DFT results

Formula & Space group & Case & Method & Remark & Result \\
\hline
CoNi3Cu2Al6 & #99 & Ni-site Au (site 2 of 3), 8.33% Au & PBEsol & - & density of states N(E) averaged over approximately EF ± 0.4 eV 0.341 states/eV per atom; near-EF spin polarization 3.90 %; total spin moment per cell 1.495 μ_B; maximum site-projected spin moment 0.383 μ_B \\
Y6GaAs2Se3 & C2/m & neutral Ga interstitial, 36-atom cell & HSE03 & - & density of states N(E) averaged over approximately EF ± 0.4 eV 0.289 states/eV per atom \\
SrAuZn2Ge & #42 & - & PBEsol & - & density of states N(E) averaged over approximately EF ± 0.4 eV 0.319 states/eV per atom \\
Ru2Al3 & I4/mmm & Nb substituting for Ru, 1 in 10 & r2SCAN+SOC & - & density of states N(E) averaged over approximately EF ± 0.4 eV 0.276 states/eV per atom \\
Ta2GaC MAX phase & #194 & Ta-site W, 1 in 16 & HSEsol & - & density of states N(E) averaged over approximately EF ± 0.4 eV 0.282 states/eV per atom \\
Ni2Cu7 & #189 & neutral missing Cu atom (11-fold site), 27-atom cell & PBEsol & - & density of states N(E) averaged over approximately EF ± 0.4 eV 0.714 states/eV per atom \\
NiIn5 & #140 & - & r2SCAN & - & density of states N(E) averaged over approximately EF ± 0.4 eV 0.316 states/eV per atom \\
TiNi3Zn2 & P-3m1 & Ag substituting for Zn (site 1 of 3), 1 in 12 & r2SCAN & - & density of states N(E) averaged over approximately EF ± 0.4 eV 0.659 states/eV per atom \\
Ta2NbW5 & P-4m2 & Sc substituting for Nb, 1 in 4 & r2SCAN & - & density of states N(E) averaged over approximately EF ± 0.4 eV 0.618 states/eV per atom \\
CeNiAl3Si & #8 & - & PBEsol & doubtful: the average over energy may be far from the value at the Fermi level itself, and can even change the other way & density of states N(E) averaged over approximately EF ± 0.4 eV 1.266 states/eV per atom \\
PtAu2Sn3 & #167 & - & r2SCAN & - & density of states N(E) averaged over approximately EF ± 0.4 eV 0.348 states/eV per atom \\
IrCoNi4Al6 & #42 & Al-site Si (next to 6 Al, 2 Co, 2 Ir and 4 Ni), 1 in 12 & HSE06 & - & density of states N(E) averaged over approximately EF ± 0.4 eV 0.310 states/eV per atom \\
Pt2SnSb3 & #6 & neutral missing Pt atom (next to 5 Sb and 1 Sn), 24-atom cell & r2SCAN & - & density of states N(E) averaged over approximately EF ± 0.4 eV 0.353 states/eV per atom \\
RbEuO2 & R-3m & neutral Eu vacancy, 28-atom cell & r2SCAN & - & density of states N(E) averaged over approximately EF ± 0.4 eV 0.482 states/eV per atom; near-EF spin polarization 99.88 %; total spin moment per cell 33 μ_B; maximum site-projected spin moment 5.839 μ_B \\
ZrTa2Pt2Se10 & #156 & - & LDA & - & density of states N(E) averaged over approximately EF ± 0.4 eV 0.328 states/eV per atom \\
Y2PdGa & #11 & Pd-site Zn, 1 in 8 & PBEsol & - & density of states N(E) averaged over approximately EF ± 0.4 eV 0.722 states/eV per atom \\